Within r2SCAN+D4, tetragonal BiOI in P4/nmm (remark: the highest polar mode's) is found to have a TO phonon at Γ of 449 cm⁻¹.

KF in Fm-3m was studied in optB88-vdW, where its TO phonon at Γ equals 197 cm⁻¹. Experimentally, it has a zone-centre TO phonon of 190 cm⁻¹ (cubic).

sodium titanium oxide (Na2Ti3O7) in P21/m, no. 11 was studied in DFT-PBEsol (remark: the highest polar mode's), where its TO phonon at Γ equals 891 cm⁻¹.

Within optB86b-vdW, rock-salt SrS is found to have a TO phonon at Γ of 188 cm⁻¹. As measured, SrS (Fm-3m) has a zone-centre TO phonon of 185 cm⁻¹.

Within PBEsol, harmonic, on the crystal relaxed again in that, rock-salt CrN (remark: relaxed again into space group Pmmn) is found to have a TO phonon at Γ of 551 cm⁻¹.

Within r2SCAN0, pyrochlore Nd2Zr2O7 (remark: the highest polar mode's) is found to have a TO phonon at Γ of 516 cm⁻¹.

sphalerite ZnSe was studied in r2SCAN-L, where its TO phonon at Γ equals 200 cm⁻¹. Experiment gives it a zone-centre TO phonon of 208 cm⁻¹ (cubic, bulk).

calcite-type FeBO3 in R-3c was studied in BLYP (remark: the highest polar mode's), where its TO phonon at Γ equals 1123 cm⁻¹.

wurtzite CdSe was studied in PBE0 (remark: the highest polar mode's), where its TO phonon at Γ equals 165 cm⁻¹. Experimentally, it has a zone-centre TO phonon of 21 meV (wurtzite, 300 K, E1).

rubidium zirconium fluoride (Rb2ZrF6) in P-3m1, no. 164 was studied in DFT-r2SCAN (remark: the highest polar mode's), where its TO phonon at Γ equals 500 cm⁻¹.

B1 SrO was studied in DFT-PBE, where its TO phonon at Γ equals 189 cm⁻¹. When it is measured, the zone-centre TO phonon is 227 cm⁻¹.

Within PBE0, B1 CaSe is found to have a TO phonon at Γ of 177 cm⁻¹. When it is measured, the zone-centre TO phonon is 168 cm⁻¹.